crystal & system & functional & remark & sphere-integrated magnetic moment on the GeH2SiF3 fragment after 22.3 fs [μB] & sphere-integrated magnetic moment on the GeH2SiF3 fragment after 47.8 fs [μB] & sphere-integrated magnetic moment on the GeH2SiF3 fragment after 76.3 fs [μB] & sphere-integrated magnetic moment on the GeH2SiF3 fragment after 110.8 fs [μB] & sphere-integrated magnetic moment on the GeH2SiF3 fragment after 161.8 fs [μB] & sphere-integrated magnetic moment on the GeH2SiF3 fragment after 404.8 fs [μB] \\
\hline
dimerized Si0.5Ge0.5(100) (2×1) precovered with one H per dimer atom and loaded with an additional 4.9 HF per nm² & recoil ejection of GeH2SiF3 from the surface, kick along the outward normal to the group GeH2SiF3 as a whole, which has 1 Ge-Si bond to the surface and whose Ge lies 1.66 Å below the highest atom, 1.22 nm² cell at 0 K, one trajectory after a recoil of 4.507 eV & r2SCAN molecular dynamics & may be off, as the trajectory didn't conserve energy well & 0.00 & 0.00 & 0.00 & 0.00 & 0.00 & 0.42 \\